DFT results

With PBE+D3(BJ), we obtain for ZrSe2 [P-3m1] a shear modulus (Hill average) of 26.33 GPa, a Young's modulus (Hill average) of 63.38 GPa, an elastic constant C11 of 109.0 GPa, an elastic constant C12 of 21.47 GPa, an elastic constant C13 of 9.52 GPa and an elastic constant C33 of 48.98 GPa.
With MACE-MPA-0 (machine-learned potential), we obtain for cubic Cr3 Pb1 [Pm-3n] a bulk modulus of 141 GPa.
With PBE, we obtain for SrCaZr2O6 [Imm2] (at 5 GPa) a volume of 13.5 Å³/atom.
With r2SCAN, we obtain for orthorhombic Hf1 O8 Ti1 V2 [Cmm2] (ε_biax = +1% in the (010) plane) a longest distance from V to its first shell of neighbours of 1.979 Å and a strain normal to the (010) plane of 0.051 %.